1. Ti4HfC2N3(110) surface (I4mm), d_slab = 8.6 Å: HSE06 calculated energy gap 0.0 eV
2. BeCd2Hg2S5 (P1): HSE06 calculated energy gap 1.9 eV
3. CaZr5N6, (010) film, about 15 Å thick ({110} on the underlying cubic axes), with O for the outermost N: HSE06 calculated energy gap 0.0 eV
4. Hf3PTe3(010) surface (P2_1/m), d_slab = 3.8 Å: PBEsol calculated energy gap 0.0 eV
5. intermetallic NbVMo2(110) surface (Fm-3m), d_slab = 6.6 Å: HSE06 calculated energy gap 0.0 eV
6. ordered ZrI2Br0.5Cl0.5 (Pm): rev-vdW-DF2 calculated energy gap 0.0 eV
7. InAl2P2As (Cm), (010) surface, 4.0 Å film: HSEsol calculated energy gap 2.8 eV
8. Sr2AsI, (11-20) surface slab, slab thickness of about 9 Å, indexed in the ordered cell, As atoms nearest the surface replaced with P: HSE06 calculated energy gap 1.8 eV
9. intermetallic NiCu8(001) surface (I4/mmm), d_slab = 3.6 Å: PBEsol+DMFT calculated energy gap 0.0 eV
10. TiAuTl (F-43m): HISS calculated energy gap 0.6 eV
11. francium lutetium selenide (FrLuSe2) (R-3m): r2SCAN calculated energy gap 2.2 eV
12. intermetallic YScGa(100) surface (P4/nmm), d_slab = 6.4 Å: r2SCAN calculated energy gap 0.0 eV
13. intermetallic Pt2NiCuAl6(010) surface (Cm), d_slab = 6.2 Å: HSE06 calculated energy gap 0.0 eV
14. ordered Ta0.5Nb1.5O5 (Pm): r2SCAN calculated energy gap 3.1 eV
15. Y4CSn2 (I4/mmm): HISS calculated energy gap 0.0 eV
16. rubidium beryllium phosphide (RbBe4P3) (C2/m): PBEsol calculated energy gap 0.5 eV
17. SnMgGe2O6 (C2/c): HSE06 calculated energy gap 3.2 eV
18. intermetallic ThNiPb (F-43m): r²SCAN+rVV10 calculated energy gap 0.5 eV
19. barium lead aluminum oxide (BaPbAl4O8) (Pm): HSE06 calculated energy gap 5.6 eV
20. intermetallic VNi5(110) surface (C2/m), d_slab = 9.4 Å: HISS calculated energy gap 0.0 eV
21. Sr4Sb2N(100) surface (I4/mmm), d_slab = 12.6 Å: PBEsol calculated energy gap 0.0 eV
22. gallium(III) fluoride, (10-10) surface slab, ≈7 Å thick, F → H substitution at the outermost F sites: HSE06 calculated energy gap 7.1 eV
23. Y2Mg3SiGe (P-1): r2SCAN calculated energy gap 0.0 eV
24. ordered Cd0.6Zn0.4S0.6Te0.4(100) surface (I-4m2), d_slab = 6.3 Å: HSE06 calculated energy gap 1.9 eV
25. intermetallic Ti3Mo2Zn(101) surface (P4/mmm), d_slab = 6.0 Å: PBEsol calculated energy gap 0.0 eV
26. rock-salt KBr (Fm-3m), (001) surface, 9.8 Å film: PBEsol+D3(BJ) calculated energy gap 4.9 eV [experimental value: bulk KBr (Fm-3m): band gap = 7.5 eV]
27. Na2CdTiO4 (I-4), (100) surface, 10.2 Å film: HSE06 calculated energy gap 3.8 eV
28. intermetallic BaHg2(110) surface (Imma), d_slab = 4.3 Å: BEEF-vdW calculated energy gap 0.0 eV
29. strontium indium nitride (SrInN) (P4/nmm), (100) slab, d_slab = 5.8 Å: r²SCAN+D3(BJ)-ATM (remark: doubtful: the gap is so narrow that the bands may be crossed or inverted) calculated energy gap 0.1 eV
30. titanium niobium germanide (Ti4NbGe3) (I4/mcm), (101) slab, d_slab = 4.5 Å: r2SCAN calculated energy gap 0.0 eV
31. Ag4Al3 (Cm), (010) surface, 7.4 Å film: HISS calculated energy gap 0.0 eV
32. YbZnSn, (11-20) film, about 9 Å thick, with Pb for the outermost Sn: HSE06 calculated energy gap 0.0 eV